{"compound": "H:Si(001)-2×1", "system": "reaction CH3(g) + H* → CH4(g) (abstraction by a radical) at a surface Si atom, slab area 2.36 nm² per cell", "method": "HSE06-D3(BJ)//r2SCAN+rVV10", "remark": "not checked against measurements", "energy of adsorption of the unreacted species (exothermic taken as negative) [eV]": -0.16, "energy of the separated products relative to the separated reactants [eV]": -1.30, "reaction energy ΔEr before product desorption, referenced to the separated reactants [eV]": -1.47, "E_des of the gas-phase product [eV]": 0.17}
{"compound": "Ge(100)-(2×1), with one H on each dimer atom", "system": "etch step (*Ge)2(*GeH)GeF + HCl(g) → (*Ge)2GeClF + *GeH2 (HCl breaking the Ge-Ge dimer bond), 1.28 nm² cell", "method": "HSE06-D3(BJ)//r2SCAN+rVV10", "remark": "r2SCAN+rVV10 missed its lab check on barriers", "activation energy Ea with respect to the adsorbed reactant state [eV]": 1.59}
{"compound": "cubic NbC", "space_group": "No. 225", "system": "vacancy-mediated Os diffusion, substituting for C, as a complex with a vacant C site", "method": "RPBE on r2SCAN geometries", "remark": "the same calculation in r2SCAN missed its lab check; the ideal crystal is unstable in this method", "Ea for diffusion at constant cv [eV]": 2.06}
{"compound": "a Si dangling bond (backed by three Si) near the interface of Al2O3 on Si(001)", "system": "0.9 Å into the Si from interface 1, the upper (001) face of Si against Al2O3, total charge 0, reaction: Si-H + NH3 → Si-NH2 + H2", "method": "r2SCAN", "remark": "one path at one site in one model; an end point may not be fully relaxed; more than one step, with one saddle converged; the path dips below its start; only H's modes are counted; not checked against measurements", "ΔE_ZPE‡ (forward, H) [eV]": -0.175, "zero-point energy of the transition state minus that of the reactant state, with deuterium [eV]": -0.124, "ΔZPE of the reverse barrier with hydrogen [eV]": -0.037, "ΔZPE‡_rev (D) [eV]": -0.026, "ΔZPE of reaction for H [eV]": -0.138, "change in reaction energy due to zero-point energy, deuterated [eV]": -0.098}
{"compound": "ordered Hf₀.₅Zr₀.₅O₂", "space_group": "No. 7", "system": "O self-interstitial, N↑ − N↓ equivalent to 1 μB at q = -1 and 0 μB at q = -2", "method": "DD-r2SCAN", "remark": "one charge is never the lowest (negative U); such values missed their lab check", "Franck–Condon relaxation energy in charge state -1 after a vertical transition from charge state -2 [eV]": 1.52, "dimensionless Huang–Rhys coupling constant S for the defect relaxing in charge state -1 from its charge -2 geometry": 43, "effective mode energy in charge state -1, one-dimensional -1/-2 configuration coordinate [meV]": 31, "Franck–Condon relaxation energy in charge state -2 after a vertical transition from charge state -1 [eV]": 1.89, "dimensionless Huang–Rhys coupling constant S for the defect relaxing in charge state -2 from its charge -1 geometry": 48, "effective mode energy in charge state -2, one-dimensional -1/-2 configuration coordinate [meV]": 36}
{"compound": "transition state for N diffusion into Co/Si-terminated CoSi(100)", "system": "N overlayer of 5.1 nm⁻² (4/cell), least-bound adatom between its lowest-energy sites at depth ≤ 2.15 Å and at 2.15–4.3 Å, the rest remaining on the surface", "method": "rev-vdW-DF2", "remark": "the saddle leads to a state with another adatom moved", "largest atomic displacement in the host lattice caused by all the cell's nitrogen atoms together [Å]": 1.12, "substrate distortion energy E_dist per cell from all nitrogen atoms combined [eV]": 2.98}
{"compound": "cubic ordered In₀.₇₅Al₀.₂₅As", "space_group": "No. 215", "system": "Mn-for-In substitution, ordered alloy", "method": "HSE06", "remark": "not converged with the cell's size; spin-orbit coupling matters here, and is left out; less sure for a partly filled d or f shell; this method missed its lab check", "charge-state transition level (0/-) referenced to the VBM [eV]": 0.10, "charge-state transition level (0/-) under the CBM [eV]": 0.94}
{"compound": "near-interface oxygen vacancy in the a-Al₂O₃/ZnO(11-20) stack", "system": "in the ZnO, 0.5 Å away from interface 1, site bonded to 1 aluminum and 3 zinc atoms", "method": "HISS", "remark": "one site in one model; shallow levels aren't counted", "stable charge state q at EF = EV (ZnO) [e]": 2, "q (EF at ZnO CBM) [e]": 0.00}
{"compound": "(0001) surface of β-Si₃N₄ terminated by NH₂ (6.0 nm⁻²) and NH (6.0 nm⁻²)", "system": "etch step (*N)Si(OH)3 + H2O(g) + H2O(g) → *NH + H2O(g) + Si(OH)4(g) (H2O breaking the last Si-N back bond, with a second H2O as the proton's relay; once the site has reacted with 2 H2O), supercell cross-section 1.50 nm²", "method": "transition-state theory on rev-vdW-DF2//r2SCAN+rVV10", "remark": "r2SCAN+rVV10 missed its lab check on barriers", "log base 10 of the per-second reaction rate constant of the adsorbed species at 25 °C": -17.2, "log base 10 of the per-second reaction rate constant of the adsorbed species at 250 °C": -4.4, "log base 10 of the per-second reaction rate constant of the adsorbed species at 600 °C": 2.5}
{"compound": "p(2×2)-O on Ru(0001) at a quarter monolayer in hcp hollows", "system": "band of the antisymmetric deformation of CH3 bonded to Ru (2 modes per cell) at the reacting site after the step Pt(MeCp)Me3 → Pt(MeCp)Me2* + Me*, supercell cross-section 1.0 nm²", "method": "r2SCAN+rVV10", "remark": "such values missed their lab check in r2SCAN+rVV10; the product may have lower forms", "lower end of the band's harmonic frequency range [cm-1]": 1416, "max. harmonic freq. in the band [cm-1]": 1422}
{"compound": "cubic Cu", "space_group": "No. 225", "system": "cobalt as a solute on the (111) face, unreconstructed vicinal (332), close-packed B-type steps (triangular microfacet), terrace width 11.7 Å, one Co per 7.6 Å of step length, Co adatom at an hcp terrace site", "method": "PBEsol", "vertical distance above the unrelaxed terrace plane [Å]": 1.72, "d_min(Co-Cu) [Å]": 2.31}
{"compound": "rutile SnO₂", "space_group": "No. 136", "system": "defect pair of an Al-for-Sn substitution and an Al-for-Sn substitution, charge -1, spin 1/2, about Cs symmetry, nucleus: Sn with 6 O at 2.05 to 2.11 Å, 3.55 Å from the atom with the most spin", "method": "PBEsol on HSE06 geometries", "spin density integrated over the atom's Voronoi cell [electrons]": -0.001}
{"compound": "cubic AlSc", "space_group": "No. 221", "system": "vacancy-mediated Si diffusion, from substitutional Si on the Sc sublattice plus an Sc vacancy, the most stable pair having Si on an Al site", "method": "optB86b-vdW on r2SCAN geometries", "remark": "the same calculation in r2SCAN missed its lab check; the whole cell distorts, so it may depend on the cell's size; may not be converged with the cell's size", "Ea for diffusion at constant cv [eV]": 0.79}
{"compound": "gallium dangling bond back-bonded to three nitrogen atoms near the interface of SiO₂ on polar GaN faces", "system": "0.7 Å into the GaN from interface 1, the Ga face, (0001), of GaN against SiO2, total charge 0, reaction: among the atoms of Ga-H + HF, a step that breaks Ga-O and F-H and forms Ga-F and H-H", "method": "RPBE", "remark": "one path at one site in one model; a more direct path may be much lower; the H2 is bound to the site; an end point may not be fully relaxed; the top is that of the reactants' approach, before the bond breaks; more than one step, with one saddle converged; not checked against measurements", "ETS − [E(neutral passivated site) + E(HF, gas)] [eV]": 0.61}
{"compound": "fluorinated (-111) facet of m-HfO₂ carrying 18.3 F per nm²", "system": "one impact of a neutral 75 eV Ar atom, normal incidence, aimed 0.1 Å from the highest atom (F), path passing 0.08 Å from F 1.8 Å above the top and 0.69 Å from Hf at the top, slab at 0 K, depth below the host's highest atom (negative above)", "method": "r2SCAN molecular dynamics", "remark": "one trajectory, not a mean", "projectile kinetic energy Ek at time 0.7 fs [eV]": 75.00, "projectile kinetic energy Ek at time 4.1 fs [eV]": 74.85, "projectile kinetic energy Ek at time 7.5 fs [eV]": 72.78, "projectile kinetic energy Ek at time 11.1 fs [eV]": 57.93, "projectile kinetic energy Ek at time 14.6 fs [eV]": 27.44, "projectile kinetic energy Ek at time 16.5 fs [eV]": 13.20}
{"compound": "amorphous In-Ga-Zn oxide (In:Ga:Zn = 2:1:3)", "system": "O atom (bonded to 1 In and 3 Zn; to 4 Zn without the defect; 2.72 Å from the defect) at interstitial H (charge +1; as a hydroxyl; nearest metals Zn at 2.4 Å, Ga at 2.4 Å, In at 2.4 Å, Zn at 2.6 Å and In at 2.7 Å)", "method": "LAK on r2SCAN geometries", "remark": "such values missed their lab check; a learned potential made the glass; includes a lasting rearrangement of the glass", "¹⁷O C_Q [MHz]": -2.76}